First-principles data

Calculations on IrPdCuGa (space group F4̄3m) (+2% equibiaxial strain in (001)) with SOGGA yield a mean density of states in a window of roughly ±0.2 eV centred on EF of 0.347 states/eV per atom, an avg. Fermi velocity vF of 5.771 10⁵ m/s, a total energy per atom referenced to zero strain of 6.264 meV/atom and an avg. in-plane stress (+ = tension) of 4.120 GPa.
Calculations on WMo₃S₈ (space group P6̄m2) with HISS yield a calculated bandgap energy of 1.42 eV.